[ωB97M-V/SMD//B3LYP-D4 with no outer waters] [Co(CH2N5)(H2O)5]2+ cation in aqueous media, octahedral, quintet, ligand bound by 1 ring N; ligand, in any protonation state: 5-aminotetrazolate (remark: a ligand is largely a radical, so the oxidation state is only formal): Wiberg bond order of the Co–N(ring) bond = 0.19, min. Co–O(aqua) Wiberg bond order (WBO) = 0.14, maximum Co–OH₂ Wiberg bond index = 0.17